DFT results

PBEsol gives rhodium (space group Fm-3m, No. 225) (remark: not checked against measurements) an areal ballistic conductance for transport normal to the (001) plane of 2.39 ×10¹⁵ S/m², an areal ballistic conductance for transport normal to the (110) plane of 2.33 ×10¹⁵ S/m², an areal ballistic conductance for transport normal to the (111) plane of 2.22 ×10¹⁵ S/m² and a mean ballistic G/A, averaged over all planes of 2.33 ×10¹⁵ S/m². r²SCAN gives an In atom (neighbours O at 2.07, 2.09, 2.10, 2.17 and 2.34 Å; nearest metal Ga at 3.26 Å; 5.02 Å from the defect) at an O vacancy (charge +1; the missing O was bonded to 1 In and 2 Ga; nearest metals Ga at 1.5 Å, Ga at 2.5 Å, In at 2.6 Å, In at 3.4 Å and Ga at 3.6 Å) in amorphous In-Ga-O with In:Ga = 1:5 (remark: a learned potential made the glass; this form is never the stable one in HSE06) a Ns↑ − Ns↓ in the atom's PAW sphere of 0.004 electrons, a p component of the local spin magnetization in the PAW sphere of 0.003 electrons and a d contribution to the atomic spin moment inside the PAW sphere of 0.001 electrons. r2SCAN+rVV10//rev-vdW-DF2 predicts that BH* dissociation to B* and H* on the Ru(10-11) surface (remark: not checked against measurements) has a ΔrE for separately adsorbed species of -0.60 eV. CCSD(T)-corrected RPA+rSE//r2SCAN+rVV10 gives SiH4 adsorbed on Br-terminated Si(100)-(2×1) with one Br per dimer atom (molecular adsorption, coverage 0.85 nm⁻²) (remark: not checked against measurements) an adsorption energy (negative if bound) of -0.16 eV.